Calculated properties

At the SCAN level, Ti3Co2Au3 [P-62m] (at 2 GPa) shows a mean density of states in a window of roughly ±0.2 eV centred on E_F of 0.685 states/eV per atom.
At the OFR2 level, La5Ag4Al [P4/mmm] shows a mean density of states in a window of roughly ±0.2 eV centred on E_F of 0.923 states/eV per atom.